Calculated properties

Q: What does r2SCAN+rVV10 give for the reaction Ca-O + NH3 → Ca-NH2 + H-O of one molecule with one Ca-O bond in CaMgSi2O6 with an amorphous structure (at one 2.31 Å bond picked for a low transition state and for a low product, with the attacked Ca bonded to 6 O, and the leaving O to 1 Si and 2 Ca at angles of 108° and 132° to the bond, in the product) (remark: a learned potential made the glass; other bonds change too; the attacked bond doesn't fully break)?
A: The Ca–O distance (attacked atom to leaving atom) is 2.50 Å, the distance between the attacked Ca and the N of the molecule is 2.37 Å, the N(molecule)–H(transferred) distance is 2.38 Å and the O···H distance (leaving atom to transferred atom) is 1.08 Å.